DFT results

monoclinic ZrO2 (space group P21/c), Ge on Zr's site next to N on O's site, charge 0, spin 1/2, on the O site with 3 Zr at a mean 2.09 Å, about C1 symmetry, nucleus: O with 3 Zr at 2.05 to 2.17 Å, 2.81 Å from the atom with the most spin; r²SCAN on HSE06 geometries (remark: this charge is never the stable one; in a test radical the isotropic part was over 25% off the all-electron value); isotropic ¹⁷O HFCC -12.6 MHz; ¹⁷O anisotropic hfi parameter (A∥ − a)/2 -5.94 MHz
ordered Hf0.5Zr0.5O2 (space group No. 7), complex of a Ti-for-Hf substitution and a N-for-O substitution, polar orthorhombic phase, Hf and Zr in alternate (001) planes, charge 0, spin 1/2, on the O site with 2 Hf and 1 Zr at a mean 2.11 Å, about C1 symmetry, nucleus: O with 2 Hf at 2.03 to 2.16 Å and 1 Zr at 2.16 Å, 2.69 Å from the atom with the most spin; DD-PBE0 on HSE06 geometries (remark: this charge is never the stable one); isotropic ¹⁷O HFCC -12.2 MHz; ¹⁷O anisotropic hfi parameter (A∥ − a)/2 -6.71 MHz; ¹⁷O quadrupolar coupling constant C_Q 1.67 MHz; Voronoi spin population of the atom 0.039 electrons
rutile SnO2 (space group P42/mnm), Ru on Sn's site, charge 0, spin 1, about D2h symmetry, nucleus: O with 3 Sn at 2.06 to 2.07 Å, 4.25 Å from the atom with the most spin, mean of 8 alike; r²SCAN on HSE06 geometries (remark: in a test radical the isotropic part was over 25% off the all-electron value); isotropic ¹⁷O HFCC -0.91 MHz; ¹⁷O anisotropic hfi parameter (A∥ − a)/2 -0.36 MHz
hafnium orthosilicate (space group No. 141), complex of an Y-for-Hf substitution and a N-for-O substitution, charge 0, spin 1, about Cs symmetry, nucleus: O with 1 Si at 1.60 Å and 2 Hf at 2.12 to 2.27 Å, 2.7 Å from the atom with the most spin, mean of 2 alike; DD-PBE0 on HSE06 geometries; isotropic ¹⁷O HFCC -1.97 MHz; ¹⁷O anisotropic hfi parameter (A∥ − a)/2 -2.90 MHz; Voronoi spin population of the atom 0.030 electrons
alpha-quartz GeO2 (space group P3121), N on O's site next to interstitial H, charge +1, spin 1/2, about C1 symmetry, nucleus: O with 2 Ge at 1.74 to 1.75 Å, 3.27 Å from the atom with the most spin; PBEsol on HSE06 geometries; isotropic ¹⁷O HFCC -3.15 MHz; ¹⁷O anisotropic hfi parameter (A∥ − a)/2 -2.58 MHz; ¹⁷O quadrupolar coupling constant C_Q -7.04 MHz; Voronoi spin population of the atom 0.016 electrons
polar orthorhombic hafnium dioxide (space group No. 29), complex of H in an interstitial position and a Ta-for-Hf substitution, charge -3, spin 1/2, about C1 symmetry, nucleus: O with 3 Hf at 2.10 to 2.24 Å and 1 Ta at 2.33 Å, 2.33 Å from the atom with the most spin; DFT-HSE06 (remark: the electron may be partly the host's own); isotropic ¹⁷O HFCC -9.49 MHz; ¹⁷O anisotropic hfi parameter (A∥ − a)/2 -3.25 MHz; Voronoi spin population of the atom 0.038 electrons; atomic s spin population ρ_s (PAW sphere) 0.001 electrons; p-orbital spin population in the atom's PAW sphere 0.009 electrons
corundum (aluminium oxide), complex of a Zr-for-Al substitution and an Y-for-Al substitution, charge 0, spin 1/2, about C3 symmetry, nucleus: O with 2 Al at 1.83 to 1.84 Å, 1 Zr at 2.16 Å and 1 Y at 2.28 Å, 2.16 Å from the atom with the most spin, mean of 3 alike; DD-PBE0 on HSE06 geometries; isotropic ¹⁷O HFCC -4.26 MHz; ¹⁷O anisotropic hfi parameter (A∥ − a)/2 -3.82 MHz; ¹⁷O quadrupolar coupling constant C_Q -3.41 MHz; Voronoi spin population of the atom 0.042 electrons
zircon (ZrSiO4), complex of a P-for-Si substitution and a F-for-O substitution, charge +1, spin 1/2, about Cs symmetry, nucleus: O with 1 Si at 1.65 Å and 2 Zr at 2.18 to 2.25 Å, 2.57 Å from the atom with the most spin; PBEsol on HSE06 geometries (remark: this charge is never the stable one); isotropic ¹⁷O HFCC -32.1 MHz; ¹⁷O anisotropic hfi parameter (A∥ − a)/2 -9.55 MHz; ¹⁷O quadrupolar coupling constant C_Q 2.86 MHz; Voronoi spin population of the atom 0.068 electrons
wurtzite zinc(II) oxide (space group No. 186), K-for-Zn substitution, charge 0, spin 1/2, about Cs symmetry, nucleus: O with 3 Zn at 2.04 to 2.07 Å and 1 K at 2.39 Å, with the most spin; DD-PBE0 on HSE06 geometries; isotropic ¹⁷O HFCC -52.7 MHz; ¹⁷O anisotropic hfi parameter (A∥ − a)/2 -122 MHz; ¹⁷O quadrupolar coupling constant C_Q -12.7 MHz; Voronoi spin population of the atom 0.822 electrons
bixbyite yttrium(III) oxide, Zr-for-Y substitution, charge 0, spin 1/2, on the Y site with 6 O at a mean 2.28 Å, about C3 symmetry, nucleus: O with 4 Y at 2.25 to 2.32 Å, 5.75 Å from the atom with the most spin, mean of 3 alike; DFT-HSE06; isotropic ¹⁷O HFCC -2.20 MHz; ¹⁷O anisotropic hfi parameter (A∥ − a)/2 -0.25 MHz; ¹⁷O quadrupolar coupling constant C_Q -1.01 MHz; nuclear quadrupole coupling asymmetry η 0.38; Voronoi spin population of the atom 0.002 electrons; p-orbital spin population in the atom's PAW sphere 0.001 electrons
β-gallia (space group No. 12), complex of H in an interstitial position and a Fe-for-Ga substitution, charge 0, spin 2, on the Ga site with 6 O at a mean 2.00 Å, about C1 symmetry, nucleus: O with 3 Ga at 1.85 to 2.08 Å and 1 Fe at 2.07 Å, 2.07 Å from the atom with the most spin; r²SCAN on HSE06 geometries (remark: in a test radical the isotropic part was over 25% off the all-electron value); isotropic ¹⁷O HFCC -11.3 MHz; ¹⁷O anisotropic hfi parameter (A∥ − a)/2 -2.02 MHz
rock-salt magnesia, complex of a Ti-for-Mg substitution and a Na-for-Mg substitution, charge -1, spin 1, about C2v symmetry, nucleus: O with 6 Mg at 2.10 to 2.11 Å, 4.72 Å from the atom with the most spin, mean of 4 alike; PBEsol on HSE06 geometries; isotropic ¹⁷O HFCC -1.06 MHz; ¹⁷O anisotropic hfi parameter (A∥ − a)/2 -0.13 MHz; ¹⁷O quadrupolar coupling constant C_Q 0.06 MHz; Voronoi spin population of the atom 0.001 electrons
α-quartz silicon dioxide (space group No. 154), Re-for-Si substitution, charge 0, spin 1/2, about C2 symmetry, nucleus: O with 2 Si at 1.61 to 1.62 Å, 3.47 Å from the atom with the most spin, mean of 2 alike; r²SCAN on HSE06 geometries (remark: in a test radical the isotropic part was over 25% off the all-electron value); isotropic ¹⁷O HFCC -0.21 MHz; ¹⁷O anisotropic hfi parameter (A∥ − a)/2 -0.30 MHz
bixbyite indium sesquioxide (space group No. 206), Ir-for-In substitution, charge +1, spin 1/2, on the In site with 6 O at a mean 2.18 Å, about Ci symmetry, nucleus: O with 1 Ir at 2.01 Å and 3 In at 2.21 to 2.29 Å, 2.01 Å from the atom with the most spin, mean of 2 alike; DFT-HSE06; isotropic ¹⁷O HFCC -2.29 MHz; ¹⁷O anisotropic hfi parameter (A∥ − a)/2 -7.31 MHz; ¹⁷O quadrupolar coupling constant C_Q -4.28 MHz; nuclear quadrupole coupling asymmetry η 0.68; Voronoi spin population of the atom 0.043 electrons; p-orbital spin population in the atom's PAW sphere 0.024 electrons
tetragonal strontium titanium oxide, Au-for-Ti substitution, charge 0, spin 1/2, about C1 symmetry, nucleus: O with 1 Au at 1.98 Å, 1 Ti at 2.00 Å and 3 Sr at 2.59 to 2.84 Å, 1.98 Å from the atom with the most spin, mean of 2 alike; DD-PBE0 on HSE06 geometries (remark: this charge is never the stable one; some of the distortion may be the host's own); isotropic ¹⁷O HFCC -12.0 MHz; ¹⁷O anisotropic hfi parameter (A∥ − a)/2 -4.85 MHz; ¹⁷O quadrupolar coupling constant C_Q -8.86 MHz; Voronoi spin population of the atom 0.025 electrons